Within HSE06, Mg₃La₃Cu₂AuZn₃ (Imm2) is found to have a calculated bandgap of 0.00 eV.